{"compound": "Mo(N(CH3)2)4* on Mo(321) with a preadsorbed Al coverage of 5.4 nm⁻²", "system": "1.67 nm² of surface per periodic cell", "method": "RPBE//rev-vdW-DF2", "remark": "the same calculation in rev-vdW-DF2 missed its lab check on clean surfaces; an adsorbed state may be short-lived; the clean surface was searched harder than the layer", "weakening of adsorption relative to the clean surface (positive if weaker) [eV]": 1.32}
{"compound": "CH3OH adsorbed on Ru(0001) precovered with 2.9 CH2CHCH2 per nm²", "system": "1.02 nm² cell", "method": "r²SCAN+rVV10//rev-vdW-DF2", "remark": "the same calculation in rev-vdW-DF2 missed its lab check on clean surfaces; it binds differently on the clean surface", "weakening of adsorption relative to the clean surface (positive if weaker) [eV]": 0.28}
{"compound": "adsorbed HCO on the iridium (211) surface already bearing 1.6 methylcyclopentadienyl groups per square nanometer", "system": "1.82 nm² of surface per periodic cell", "method": "RPBE//rev-vdW-DF2", "remark": "the same calculation in rev-vdW-DF2 missed its lab check on clean surfaces; the clean surface's cell may differ in width", "weakening of adsorption relative to the clean surface (positive if weaker) [eV]": 0.04}